First-principles data

ThCr2Si2-type LuIr₂Si₂; r2SCAN, for the best-conducting or the mean polarisation (remark: above a zero of ε1 at 2.85 eV that is too damped to count); energy of the lowest-lying plasmon mode for the most conducting or the mean polarization 18.53 eV